Computed values

Q: What does HSE06 on r2SCAN geometries give for an In atom (bonded to 6 O; 3.87 Å from the defect) at an O vacancy (charge 0; the missing O was bonded to 3 In and 1 Zn; nearest metals In at 1.8 Å, Zn at 2.4 Å, In at 2.6 Å, In at 2.7 Å and In at 3.0 Å) in amorphous oxide of In and Zn in the atomic ratio 5:1 (remark: such values missed their lab check, which had only other elements; a learned potential made the glass; it may ionize in a larger cell)?
A: The quadrupole coupling C_Q of ¹¹⁵In is 241 MHz.

Task: estimate the r2SCAN ΔSCF result for the nearest metal to an H on metal at an O vacancy holding one H (charge +1) in amorphous In-Ga-Zn oxide (In:Ga:Zn = 4:2:3) (remark: not checked against measurements; a learned potential made the glass; without the cell's charged background, about 0.2 eV higher per unit of positive charge).
Answer: core-level In 3d binding-energy shift (relative to its element's mean in the defect-free film, mean over 7 sites where that is In) 0.16 eV, core-level In 3d binding-energy shift (relative to its element's mean in the defect-free film, lowest of 7 sites where that is In) -0.27 eV, core-level In 3d binding-energy shift (relative to its element's mean in the defect-free film, highest of 7 sites where that is In) 0.68 eV, core-level In 3d binding-energy shift (relative to its element's mean in the defect-free film, mean over the 4 sites where it's bonded to 4 O and 1 H) 0.29 eV and core-level In 3d binding-energy shift (relative to its element's mean in the defect-free film, mean over the 3 sites where it's bonded to 5 O and 1 H) -0.02 eV

Q: What does PBEsol give for the band of the antisymmetric C-H stretch of CH3 bonded to N (the higher in wavenumber of 2 such; 3 modes per cell) at the reacting site after the step O-H* + HfCp(NMe2)3 → O-Hf(C5H5)(NMe2)2* + HNMe2 on hydroxylated (101) face of α-cristobalite SiO₂ with 4.9 OH nm⁻² present as single silanols (supercell cross-section 1.6 nm²) (remark: not checked against measurements; the product may have lower forms; rough, from few k-points)?
A: The infrared intensity (per cell, summed over both in-plane directions) is 32 km/mol.

Task: estimate the RPBE//PBE0-D3(BJ) result for the gas-phase reaction SiCl3CH2CHCH2 → CH2CHCH2Cl + SiCl2 (remark: the same calculation in ωB97M-V missed its lab check on main-group barriers).
Answer: activation enthalpy at 298 K (one step) 283.7 kJ/mol

Task: estimate the ωB97M-V//r2SCAN+rVV10 result for the reaction C2H4(g) → C2H4* (addition to dangling bonds; one C atom bonds to each site) at two neighbouring atoms of a step's edge (bare C and bare C) on stepped (0001) surface of 4H-SiC (bilayer step height), all other surface sites capped by H (periodic surface cell, 2.62 nm²) (remark: not checked against measurements).
Answer: adsorption energy before reaction (negative if bound) -0.30 eV and reaction energy (from the separated reactants to the product) -3.55 eV

Q: What does TASK give for O vacancy near the amorphous Al₂O₃/amorphous InGaZnO₄ interface (d = 6.6 Å from interface 2 into a-InGaZnO₄, first shell 2 Ga / 1 In / 1 Zn) (remark: one site in one model; a metastable level in HSE06; includes a wider rearrangement of the stack; not converged with the cell's size; the same calculation in HSE06 missed its lab check)?
A: The transition level above valence band of amorphous InGaZnO4 (+1/0) is 1.45 eV.

Q: What does RPBE give for the point defect Al_Ti in alpha-Ti (remark: the same calculation in PBEsol missed its lab check)?
A: The lowest principal value of the elastic dipole (positive if it expands the crystal) is -1.9 eV, the middle principal value of the elastic dipole (positive if it expands the crystal) is -1.9 eV and the highest principal value of the elastic dipole (positive if it expands the crystal) is -1.0 eV.

Task: estimate the PBEsol result for the fcc rhodium (111) junction containing 28.4 oxygen atoms per square nanometre at the interface (listed from the bottom up, close-packed rows parallel, the two leads twinned) (remark: the same calculation in r2SCAN missed its lab check; an idealized interface; the parted faces rebuild).
Answer: work of separation (at the weakest cut) 1.00 J/m²

Q: What does r2SCAN+rVV10 give for polar o-Hf₀.₅Zr₀.₅O₂ with 6.25% of the cations replaced by Ga and 1.56% of the O sites left vacant as compensation (film orientation (001), biaxial strain -2%, alloy model: one Hf₁₅Zr₁₅Ga₂O₆₃ SQS, domain state: single, tensor axes: 1 = long axis, 3 = P direction from the fluorite reference) (remark: not checked against measurements)?
A: The piezoelectric constant d33,f of a clamped film (along its normal) is -1.10 pm/V.

Q: What does optB88-vdW//rev-vdW-DF2 give for the reaction Ru(dmpd)* → Ru(CH3C(CH2)CHC(CH2)CH2)* + H* on Ru(10-15) (dmpd: 2,4-dimethylpentadienyl) (remark: this method puts whole depositions too far uphill)?
A: The reaction energy (each species adsorbed separately) is -0.13 eV.

Q: What does r2SCAN+rVV10//rev-vdW-DF2 give for the reaction SiClOC(CH3)(CHC(CH3)(O))* → acac* + SiCl* on Sc/Si-terminated ScSi(010) (axes c < a < b) (acac: acetylacetonate) (remark: not checked against measurements; the program warned about an electronic state; a bond is so stretched that an adsorbate may be little more than its pieces)?
A: The reaction energy (each species adsorbed separately) is -0.56 eV.

Q: What does binary-encounter-Bethe (BEB) theory on Hartree-Fock orbitals with an ωB97M-V threshold give for gaseous YCl2I (name: dichloroiodoyttrium) (remark: not checked against measurements; Hartree-Fock's electronic state may differ from DFT's)?
A: The peak total electron-impact ionization cross section is 15.1 Å² and the electron energy at the peak of the ionization cross section is 62 eV.

Q: What does PBE0-D3(BJ) give for the gas-phase reaction Hf(NMe2)3(OMe) → Hf(NMe2)3 + OMe (remark: not checked against measurements)?
A: The bond dissociation enthalpy at 298 K is 478.7 kJ/mol and the reaction entropy at 298 K and 1 bar is 157 J/(mol K).

Task: estimate the HSE06//r2SCAN+rVV10 result for the reaction HCl(g) → HCl(surface, split or whole) on Si(111)-H surface (one H on each top Si atom) at an adsorbed HCl coverage of 3.5 per nm² (1.15 nm^2 surface supercell) (remark: r2SCAN+rVV10 missed its lab check on metals; a rebuilt layer, which a real surface needn't reach).
Answer: mean reaction energy (from zero up to this coverage) -0.47 eV and mean reaction energy (from 2.6 per nm² up to this coverage) -0.74 eV

Q: What does r2SCAN+rVV10 give for In(NMe2)3 adsorbed on bare Cu(111) (adsorbed without dissociation, 0.67/nm²)?
A: The net Bader charge on the adsorbate is -0.12 e and the work function change on adsorption is -1.16 eV.

Task: estimate the transition-state theory with Eckart tunneling on PBE0-D3(BJ)//ωB97X-D3(BJ) result for the silylation channel of the gas-phase SnCl₄ + SiH₄ reaction leading to Sn(SiH₃)Cl₃ + HCl (remark: not checked against measurements).
Answer: log10 of the rate constant in cm³ molecule⁻¹ s⁻¹ (100 °C, high-pressure limit) -36.7, log10 of the rate constant in cm³ molecule⁻¹ s⁻¹ (200 °C, high-pressure limit) -31.6, log10 of the rate constant in cm³ molecule⁻¹ s⁻¹ (300 °C, high-pressure limit) -28.2 and log10 of the rate constant in cm³ molecule⁻¹ s⁻¹ (400 °C, high-pressure limit) -25.7

Task: estimate the PBEsol result for wurtzite AlN with 6.25% B on the cation sublattice (fully relaxed, single Al₄₅B₃N₄₈ SQS, single domain) (remark: the same calculation in r2SCAN+rVV10 missed its lab check).
Answer: piezoelectric constant d33 5.6 pm/V, piezoelectric constant d31 -2.3 pm/V, piezoelectric constant d15 -2.6 pm/V and piezoelectric constant d33,f of a clamped film (along c) 4.17 pm/V

Task: estimate the CCSD(T)//ωB97X-D3(BJ) result for the reaction ZrCl₂(OH)₂(g) → ZrCl(OH)₂(g) + Cl(g) (remark: not checked against measurements).
Answer: bond dissociation energy at 0 K 5.04 eV

Task: estimate the HISS result for the point defect Mn_Hf in monoclinic HfO₂ (spin state with total moment 4 μB for defect charge +1 and 3 μB for defect charge 0) (remark: the spin is unsure; such values missed their lab check).
Answer: relaxation energy (charge +1, from the geometry of charge 0) 1.23 eV, Huang Rhys factor (charge +1, from the geometry of charge 0) 36, effective phonon energy (charge +1, along the +1/0 configuration coordinate) 29 meV, relaxation energy (charge 0, from the geometry of charge +1) 1.37 eV, Huang Rhys factor (charge 0, from the geometry of charge +1) 38 and effective phonon energy (charge 0, along the +1/0 configuration coordinate) 32 meV

Task: estimate the PBEsol + Landauer transport result for the Σ13 (510)[001] symmetric tilt grain boundary in bcc Mo (remark: the same calculation in r2SCAN missed its lab check).
Answer: specific resistance 0.560 fΩ m², mean electron reflection probability 41.6 % and Landauer conductance per area 0.7425 ×10¹⁵ S/m²

Q: What does RPBE//rev-vdW-DF2 give for the reaction MoNI* → MoI* + N* on Mo/N-terminated β-Mo2N(001) (remark: the barrier may be far too high, as the path may not begin at the reactant's lowest pose)?
A: The activation barrier from the adsorbed reactant is 1.55 eV.

Q: What does r2SCAN+rVV10 give for the band of the O-H stretch of weakly hydrogen-bonded OH bonded to Ga (6 modes per cell) on GaN(101̄0) with OH and H coadsorbed one per site on all first-layer Ga and N atoms respectively (supercell cross-section 1.0 nm²) (remark: not checked against measurements)?
A: The infrared intensity (per cell, field normal to the surface) is 56 km/mol.

Task: estimate the rev-vdW-DF2 result for the reaction Ir(CH2CHCH2)3(g) → Ir(s) + 2 CH2CCH2(g) + 3/2 C2H2(g) + 2 H2(g) (remark: this method missed its lab check, putting depositions too far uphill).
Answer: electronic reaction energy 5.41 eV, reaction free energy with each gas at 1 bar (200 °C) 1.40 eV, reaction free energy with each gas at 1 bar (300 °C) 0.71 eV and reaction free energy with each gas at 1 bar (400 °C) 0.01 eV

Task: estimate the PBEsol on rescaled r2SCAN geometries result for an extra N atom in amorphous MoN (in one cell, at the most stable site, with nearby atoms Mo 2.02, Mo 2.04, Mo 2.09, Mo 2.13 Å away, without zero-point energy) (remark: not checked against measurements; a learned potential made the glass).
Answer: solution energy at the most stable site (per atom, from N2 gas) -0.59 eV